rutile MgF2 (P42/mnm), Nb on Mg's site by r2SCAN → distance from the Nb atom to its nearest neighbour, F (charge +3) 1.92 Å, displacement of the Nb atom from the lattice site (charge +3) 0.49 Å, distance from the Nb atom to its nearest neighbour, F (charge +1) 2.05 Å, displacement of the Nb atom from the lattice site (charge +1) 0.01 Å, distance from the Nb atom to its nearest neighbour, F (charge 0) 2.16 Å, displacement of the Nb atom from the lattice site (charge 0) 0.01 Å